{"formula": "Co6Zr2B", "sg": "Fm-3m", "xc": "r²SCAN", "lattice parameter a [Å]": 7.521}
{"formula": "VWRu2Ni4Si10", "sg": "C2", "xc": "r²SCAN", "V/N [A^3/atom]": 14.0}
{"formula": "MnNiSn", "sg": "F-43m", "case": "(110) surface, 10.2 Å film", "xc": "MS-B86bl", "remark": "doubtful: it includes the strain energy of another functional's geometry", "E_surf [J/m2]": 1.27}
{"formula": "Sn5Se5S", "sg": "C2/m", "case": "(100) surface, 18.3 Å film", "xc": "LDA", "near-Fermi-level density of states (DOS, window half-width ≈ 0.2 eV) [states/eV per atom]": 0.459}
{"formula": "(110)-oriented Pt4Rh4Mo surface", "sg": "I4/mmm", "case": "11.5 Å film", "xc": "SOGGA", "work function Φ [eV]": 5.16}
{"formula": "NbSe2IBr", "sg": "P-1", "case": "2D sheet, 1 layer", "xc": "r²SCAN+rVV10", "valence band maximum below the vacuum level [eV]": 5.45}
{"formula": "InZn3Pt4Sr2", "sg": "P-4m2", "case": "In_Sr^0 defect, 30-atom cell, from the pure elements", "xc": "r²SCAN", "defect formation enthalpy ΔHf [eV]": 2.30}
{"formula": "ZnV4GeC2", "sg": "P-6m2", "xc": "LDA", "near-Fermi-level density of states (DOS, window half-width ≈ 0.4 eV) [states/eV per atom]": 0.657}
{"formula": "K4ZnAsP", "sg": "R3m", "case": "Ba substituting for K (next to 3 As, 6 K and 1 P), 1 in 16", "xc": "PBEsol+D3(BJ)", "calculated largest eigenvalue gap in the neighborhood of the Fermi level [eV]": 0.774, "calculated HOMO-LUMO energy gap ΔEHL [eV]": 0.000}
{"formula": "Zr3Ti3GeSi2", "sg": "P31m", "xc": "rev-vdW-DF2", "near-Fermi-level density of states (DOS, window half-width ≈ 0.4 eV) [states/eV per atom]": 0.811}
{"formula": "A15 niobium-germanium", "sg": "Pm-3n", "case": "Rh_Ge defect, 25% Rh", "xc": "r²SCAN", "near-Fermi-level density of states (DOS, window half-width ≈ 0.4 eV) [states/eV per atom]": 0.918}
{"formula": "(110)-oriented In2ScYN4 surface", "sg": "P4mm", "case": "9.4 Å film", "xc": "r²SCAN", "valence band maximum below the vacuum level [eV]": 3.94}